First-principles data

Rh1 Ta1 (space group Pmma, no. 51) | DFT-r2SCAN | magnetic moment per atom 0.00 μ_B/atom